First-principles data

An I atom (bonded to Si and Co of the surface; one of 2 alike) of reacted SiI4 (split into I2Si (on Co and Si) and 2 × I (on Co and Si)) on clean Si-Co-Si trilayer-terminated CoSi2(111) (coverage 0.91 per nm²) was studied in PBEsol ΔSCF on r2SCAN+rVV10 geometries (remark: not checked against measurements; other products may be lower), where its ΔBE(I 3d5/2) vs. I bonded to Si in SiI4(g) (adsorbate-free surface work function Φ added) equals -1.72 eV.

Mg on the Hf site paired with Y on the Hf site in ferroelectric orthorhombic HfO2 (in its lowest form at each charge) was studied in r2SCAN (remark: the supercell may bias an open shell's anisotropy; not checked against measurements), where its slope of the defect formation energy versus biaxial strain in the (001) plane (tensile positive) for charge state 0 equals -37 meV/% and its dE_f/dε (uniaxial stress ∥ [100], tensile ε > 0, q = 0) equals 92 meV/%.